Q: What does HSE06 give for NaZnP (space group P4/nmm, No. 129)?
A: The assured hole Fermi surface complexity factor (HSE06) is 4.9, the assured HSE06 hole DOS effective mass is 1.37 m_e, the n-type Fermi surface complexity factor N$_{v}$*K* from HSE06 is 2.1, the HSE06 electron effective mass along the lightest direction is 0.19 m_e, the HSE06 electron effective mass along the heaviest direction is 3.41 m_e and the minimum vertical separation between the two lowest conduction bands near the CBM (HSE06) is 0.16 eV.

Q: What does HSE06 give for Zn$_{4}$In$_{2}$As$_{3}$I$_{5}$ (space group Pmm2, No. 25) (carriers: both)?
A: The assured hole Fermi surface complexity factor (HSE06) is 4.4, the min[E$_{VB1}$(k) − E$_{VB2}$(k)] for the top two valence bands near the VBM (HSE06) is 0.64 eV and the larger of the average electron and hole effective masses in HSE06 is 0.25 m_e.